DFT results

Formula  Symmetry  Theory  Remark  Result
FrAg4Br5  Immm  mBEEF  doubtful  m$_{h}$* (harmonic average over directions) 0.780 m_0
AlInCu$_{2}$O$_{4}$  P2/m  mBJ  doubtful  m$_{h}$* (harmonic average over directions) 1.364 m_0
BeCdZn2S4  R3m  PBEsol  -  m$_{h}$* (harmonic average over directions) 0.512 m_0; modulus of rigidity (Hill average) 30.50 GPa; isotropic Young's modulus in the Voigt–Reuss–Hill (VRH) scheme 80.61 GPa; elastic stiffness c11 115.5 GPa; elastic stiffness c12 50.67 GPa
BaSrTiS4  P21/m  PBEsol  doubtful  m$_{h}$* (harmonic average over directions) 1.066 m_0
ZnAg$_{2}$GeSe$_{3}$S  Cm  HSE06  -  m$_{h}$* (harmonic average over directions) 0.303 m_0; energy relative to the composition-weighted average of Ag$_{2}$ZnGeS$_{4}$ and Ag$_{2}$ZnGeSe$_{4}$ in their I$\bar{4}$2m forms 2.893 meV atom⁻¹
ThOHBr  R-3m  r²SCAN+D4  -  m$_{h}$* (harmonic average over directions) 0.855 m_0
B5N2P2As  I-4m2  TASK  -  m$_{h}$* (harmonic average over directions) 0.248 m_0
Sn$_{4}$SiS$_{4}$Se$_{6}$  P3m1  MGGAC  -  m$_{h}$* (harmonic average over directions) 0.651 m_0
Cu2ZnSiS2Se2  Fmm2  PBEsol  -  m$_{h}$* (harmonic average over directions) 0.339 m_0; modulus of rigidity (Hill average) 33.41 GPa; isotropic Young's modulus in the Voigt–Reuss–Hill (VRH) scheme 88.23 GPa; Voigt-Reuss-Hill Poisson ratio ν$_{VRH}$ 0.321; polycrystalline longitudinal elastic wave velocity v$_{l}$ 5.125 km s⁻¹
NbTaPbO$_{6}$  Cm  rVV10  -  m$_{h}$* (harmonic average over directions) 0.728 m_0
TaNbAs2O10  Amm2  HSE06  doubtful  m$_{h}$* (harmonic average over directions) 2.313 m_0
Na$_{2}$SrSiS$_{3}$Se  Cm  PBEsol  -  m$_{h}$* (harmonic average over directions) 1.085 m_0; modulus of rigidity (Hill average) 18.14 GPa; isotropic Young's modulus in the Voigt–Reuss–Hill (VRH) scheme 44.87 GPa; Voigt-Reuss-Hill Poisson ratio ν$_{VRH}$ 0.237; polycrystalline longitudinal elastic wave velocity v$_{l}$ 4.103 km s⁻¹
MgGeSbAsO$_{8}$  Cm  optB88-vdW  doubtful  m$_{h}$* (harmonic average over directions) 1.445 m_0
ScKTeSe  P1  r2SCAN  -  m$_{h}$* (harmonic average over directions) 0.390 m_0; maximum phonon frequency at Γ (simulation cell) 259.4 cm-1; energy relative to the composition-weighted average of KScSe$_{2}$ and KScTe$_{2}$ in their R$\bar{3}$m forms 18.89 meV atom⁻¹
BeRbSb  P$\bar{6}$m2  r2SCAN  -  m$_{h}$* (harmonic average over directions) 0.299 m_0
Cd$_{2}$PbSnSeTe$_{3}$  Pm  r²SCAN+rVV10  -  m$_{h}$* (harmonic average over directions) 0.666 m_0; energy relative to the composition-weighted average of Pb$_{2}$Cd$_{2}$SeTe$_{3}$ and Sn$_{2}$Cd$_{2}$SeTe$_{3}$ in their Pm forms -3.853 meV atom⁻¹
MgZnNa2F6  Fm-3m  HSE06  doubtful  m$_{h}$* (harmonic average over directions) 4.472 m_0
As2SSe2  C2/m  r²SCAN+D3(BJ)  -  m$_{h}$* (harmonic average over directions) 0.445 m_0
Ta$_{2}$BaK$_{2}$O$_{7}$  I4/mmm  SCAN+rVV10  -  m$_{h}$* (harmonic average over directions) 1.653 m_0
CsTaO$_{3}$ (cesium tantalate)  Cmmm  PBEsol  -  m$_{h}$* (harmonic average over directions) 2.071 m_0; modulus of rigidity (Hill average) 64.40 GPa; isotropic Young's modulus in the Voigt–Reuss–Hill (VRH) scheme 168.1 GPa; Voigt-Reuss-Hill Poisson ratio ν$_{VRH}$ 0.305; polycrystalline longitudinal elastic wave velocity v$_{l}$ 5.279 km s⁻¹
Fr$_{2}$AsOCl$_{4}$F  I4mm  r2SCAN  doubtful  m$_{h}$* (harmonic average over directions) 6.311 m_0
TaScSr$_{2}$O$_{6}$  R$\bar{3}$  r²SCAN+D3(BJ)-ATM  -  m$_{h}$* (harmonic average over directions) 3.273 m_0
C$_{2}$ZnN$_{2}$S$_{2}$  P2$_{1}$/c  r²SCAN+D3(BJ)  doubtful  m$_{h}$* (harmonic average over directions) 3.323 m_0
Al$_{2}$InAs$_{2}$P  Pm  rSCAN  -  m$_{h}$* (harmonic average over directions) 0.249 m_0
Zn$_{2}$SrBaO$_{4}$  Pmn2$_{1}$  LDA  doubtful  m$_{h}$* (harmonic average over directions) 1.555 m_0
Li2MgCl2Br2  Cmmm  MS1  doubtful  m$_{h}$* (harmonic average over directions) 1.013 m_0
Sr$_{2}$Sb$_{2}$O$_{5}$  C2/m  N12  doubtful  m$_{h}$* (harmonic average over directions) 1.108 m_0
SnZrSe4  I-4  mBJ  doubtful  m$_{h}$* (harmonic average over directions) 1.101 m_0
MgHgTe2  Cm  TASK  -  m$_{h}$* (harmonic average over directions) 0.337 m_0
PbSn$_{2}$Ca$_{3}$Se$_{6}$  C2/m  HSE06  doubtful: the gap is so narrow that the bands may be inverted  m$_{h}$* (harmonic average over directions) 0.056 m_0
GaAgSiSe$_{4}$  I$\bar{4}$  r2SCAN  doubtful  m$_{h}$* (harmonic average over directions) 1.377 m_0
Ga$_{2}$GeTe  I$\bar{4}$2d  LDA  -  m$_{h}$* (harmonic average over directions) 0.054 m_0